Simulation summary

- double perovskite Lu₂NiMnO₆, temperature: 300, mass of: O, mass: 4.0: Boltzmann equation in r²SCAN+U, with O's mass set to 4 (remark: without scattering by spins) b-axis lattice thermal conductivity κl at T = 300 K from Boltzmann transport theory in r2SCAN+U, with one element assigned a different mass 12.73 W/(m K), c-axis lattice thermal conductivity at 300 K from the Boltzmann transport equation in r2SCAN+U with the atomic mass of one element modified 10.46 W/(m K)
- monoclinic Pt₃Si: r²SCAN mean atomic volume 14.9 Å3/atom
- Mn2CrSbO6 (R3): r²SCAN+U rigidity modulus 60 GPa, Young's modulus 160 GPa
- Sn₃Se₄ (R3̄m): r²SCAN rigidity modulus 11 GPa, Young's modulus 30 GPa